Calculated properties

Cu (Fm-3m, no. 225), B adatom on the (111) surface, unreconstructed, B step (close-packed, triangular microfacet), vicinal (332), terrace width 11.7 Å, 1 B per 7.6 Å of step, B at the step bonded to 1 step-foot, 2 step-edge and 2 terrace Cu | PBEsol (remark: converged only to about 0.04 eV) | work function change relative to the clean surface 0.18 eV